First-principles data

PdSeO₃ (C2/m)
functional: r2SCAN+rVV10
min ω_opt(Γ): 93 cm-1
highest zone-centre phonon wavenumber with the longitudinal-optical (LO) correction: 830 cm-1

HgCd₂S₃ (P3m1)
functional: r2SCAN+rVV10
min ω_opt(Γ): -10 cm-1
highest zone-centre phonon wavenumber with the longitudinal-optical (LO) correction: 417 cm-1

La₂CBr₂ (R3̄m)
functional: r2SCAN+rVV10
min ω_opt(Γ): -111 cm-1
highest zone-centre phonon wavenumber with the longitudinal-optical (LO) correction: 473 cm-1

Sn₂GeBr₆ (C2/m)
functional: r2SCAN+rVV10
min ω_opt(Γ): -66 cm-1
highest zone-centre phonon wavenumber with the longitudinal-optical (LO) correction: 182 cm-1

Ti₂CP (P6₃/mmc)
functional: DFT (PBEsol)
min ω_opt(Γ): 154 cm-1
highest zone-centre vibrational wavenumber excluding the longitudinal-optical (LO) shift: 590 cm-1

Ca₅MgP₄ (Pnma)
functional: r2SCAN+rVV10
min ω_opt(Γ): 36 cm-1
highest zone-centre phonon wavenumber with the longitudinal-optical (LO) correction: 396 cm-1

KAsF₆ (R3m)
functional: r2SCAN+rVV10
min ω_opt(Γ): 46 cm-1
highest zone-centre phonon wavenumber with the longitudinal-optical (LO) correction: 747 cm-1

Bi2Ge2S5 (P-3m1)
functional: r2SCAN+rVV10
min ω_opt(Γ): -97 cm-1
highest zone-centre phonon wavenumber with the longitudinal-optical (LO) correction: 281 cm-1

Rb₆HgSe₄ (P6₃mc)
functional: r2SCAN+rVV10
min ω_opt(Γ): 36 cm-1
highest zone-centre phonon wavenumber with the longitudinal-optical (LO) correction: 162 cm-1
mean polar phonon frequency: 96 cm-1

La₂Ni₂I (P6₃/mmc)
functional: r2SCAN meta-GGA
min ω_opt(Γ): -46 cm-1
highest zone-centre vibrational wavenumber excluding the longitudinal-optical (LO) shift: 211 cm-1

pyrite-type MgSe₂ (Pa3̄)
functional: r2SCAN+rVV10
min ω_opt(Γ): 81 cm-1
highest zone-centre phonon wavenumber with the longitudinal-optical (LO) correction: 302 cm-1

Ag2PdI6 (C2/m)
functional: r2SCAN+rVV10
min ω_opt(Γ): 12 cm-1
highest zone-centre phonon wavenumber with the longitudinal-optical (LO) correction: 199 cm-1